Compound	Symmetry	System	Functional	Remark	Result	observed
BiRbO2	C2/c, monoclinic	-	hybrid DFT (HSE06)	-	theoretical band gap 3.05 eV	-
silver diphosphide	P21/c, monoclinic	-	DFT-PBE	-	energy of formation -0.04 eV/atom	formation enthalpy -11 kcal/mol (298 K)
BeRb2Cs2P2	R-3m, rhombohedral	-	r2SCAN+rVV10	-	volume 37.5 Å³/atom	-
VLaOSe2	C2/m, monoclinic	-	DFT (r2SCAN)	-	net moment 0.00 μB/atom	-
Ca2BaTe3	Cmcm, orthorhombic	-	DFT-PBE	-	net moment 0.00 μB/atom	-
Ni3Gd2B3C2	P4/nmm, tetragonal	-	DFT (r2SCAN)	-	energy of formation -0.53 eV/atom	-
half-Heusler RuTaSb	-	-	r2SCAN with spin-orbit coupling	-	spin splitting at the valence edge in r2SCAN 25 meV; Rashba coefficient of the valence edge in r2SCAN 0.34 eV Å; spin splitting at the conduction edge in r2SCAN 0.000 meV; Rashba coefficient of the conduction edge in r2SCAN 0.06 eV Å; share of the conduction edge's spins on one axis in r2SCAN 50 %	-
Mn3Co2CuO8	P-1, triclinic	-	DFT (r2SCAN)	-	net moment 0.29 μB/atom	-
Li2NdTe2	P-3m1	-	r2SCAN+U	-	energy of the trivalent state above the divalent one -0.36 eV per ion; shrinkage in volume from the divalent to the trivalent state 8.2 %	-
NiTbSb	P63/mmc, hexagonal	-	DFT (r2SCAN)	-	energy of formation -0.91 eV/atom	-
diboron trioxide-II	-	temperature: 1200	PET-MAD corrected by r2SCAN, by classical dynamics at 300 K	-	linear thermal expansion at 300 K in dynamics under a potential corrected by DFT 8.6 10⁻⁶/K	-
CaTh2Ti2N6	I4/mmm	-	DFT (r2SCAN)	-	net moment 0.00 μB/atom	-
NiLa9	P-6m2, hexagonal	-	DFT-PBE	-	net moment 0.00 μB/atom	-
KRu(SO4)2	R-3	-	DFT (r2SCAN)	the magnetic order is undecided	largest atomic moment 0.64 μB; magnetisation 0.00 T; lead of parallel spins over the best other order 0.0 meV per magnetic atom	-
EuSrLi2P2	P-3m1, trigonal	-	DFT (r2SCAN)	-	volume 21.5 Å³/atom	-
GeVO4	I41md, tetragonal	element: Li	r2SCAN+U	-	mean binding energy of Li in the voids 2.27 eV per atom; mean voltage on filling with Li 2.27 V; swelling on filling with Li 21.9 %; energy above rivals once filled with Li 45 meV per atom	-
V2CrF6	P21/c, monoclinic	-	r2SCAN+U+rVV10	-	density 4.00 g/cm³; energy above competing phases 26 meV/atom	-
NiBeLa2O5	Imma, orthorhombic	-	r2SCAN+U	-	energy of formation -3.02 eV/atom	-
BeYC	P63/mmc, hexagonal	-	DFT (r2SCAN)	-	net moment 0.00 μB/atom	-
Mn4NiLi3O8	R-3m, rhombohedral	-	r2SCAN+rVV10	-	volume 9.2 Å³/atom	-
YZrGe	I4/mmm	-	DFT (r2SCAN)	-	net moment 0.25 μB/atom	-
strontium metasilicate	Pnma, orthorhombic	-	DFT (r2SCAN)	-	density 3.74 g/cm³; cohesive energy 6.20 eV/atom	SrSiO3 (monoclinic, C2/c): density 3.65 g/cm³
BiLaI6	P-6, hexagonal	-	hybrid DFT (HSE06)	-	theoretical band gap 2.44 eV	-
AlZnNaAs2	P3m1, trigonal	-	hybrid DFT (HSE06)	-	theoretical least direct gap 1.37 eV	-